First-principles data

Q: What does DFT (r2SCAN) give for Ba5AgAu4 (P4/mmm)?
A: The plasma frequency is 4.97 eV, the rms Fermi velocity is 6.04 ×10⁵ m/s, the resistivity times mean free path is 12.8 ×10⁻¹⁶ Ω m², the lowest plasma frequency is 4.84 eV, the highest plasma frequency is 5.03 eV and the resistivity times mean free path along best axis is 12.4 ×10⁻¹⁶ Ω m².

Q: What does DFT (r2SCAN) give for TiPt5Si (P4/mmm, no. 123)?
A: The plasma frequency is 2.91 eV, the rms Fermi velocity is 4.97 ×10⁵ m/s, the resistivity times mean free path is 36.8 ×10⁻¹⁶ Ω m², the lowest plasma frequency is 2.80 eV, the highest plasma frequency is 3.11 eV and the resistivity times mean free path along best axis is 33.3 ×10⁻¹⁶ Ω m².